DFT results

Within r²SCAN+rVV10 with HSE06 band edges, P-6m2 WC(10-10) on P-62m CaAgP(10-10) (remark: this method failed a lab check: a barrier's change between two metals on one substrate) is found to have a ΦBn of -0.266 eV and a ΦBp of 0.408 eV.
the hexagonal cadmium bromide (0001) [4H polytype]/cubic aluminum phosphide (111)A heterointerface was studied in r²SCAN+rVV10 with HSE06 band edges, where its valence band offset ΔEv (positive if lower in AlP) equals -3.13 eV and its conduction band offset ΔEc (positive if lower in AlP) equals -1.51 eV.